| Compound | System | Method | Remark | Stable charge state at the VBM of In0.5Ga0.5As [e] | Stable charge state at the CBM of In0.5Ga0.5As [e] |
|---|---|---|---|---|---|
| an As vacancy near the interface of Al2O3 on In0.5Ga0.5As(110) | 7.1 Å into the In0.5Ga0.5As from interface 1, the upper (110) face of In0.5Ga0.5As against Al2O3, at a site bonded to 2 Ga + 2 In | HISS | one site in one model; shallow levels aren't counted | 1 | -1 |
| Ga on As's site near the interface of pseudomorphic In0.5Ga0.5As on InP(001) | 1.0 Å into the In0.5Ga0.5As from interface 1, at a site bonded to 1 Ga + 3 In | HSE06 hybrid DFT | one site in one model; shallow levels aren't counted | 0.00 | -1 |